[HSE06 ΔSCF on r2SCAN+rVV10 geometries] HfO2(001) (monoclinic, clean surface), surface Hf atom (bonded to 6 O; 0.9 Å below the adsorbate-free surface's top heavy atom) beside intact adsorbed Ru(EtCp)2, adsorption density 0.95 nm⁻² (remark: its lab check passed, but had no case like this; the surface is metastable, as it has a lower form; partly dissociated, with a bond stretched by over 18%; its calibration, in a metal, may not carry over; a bond of the surface opens; less sure, as electrons probably drifted into a level that the hole pulls down; less sure for a transition metal in a compound): Hf 4f7/2 core ionization energy (relative to the vacuum level of the surface with no adsorbate, calibrated using one experimental peak) = 22.01 eV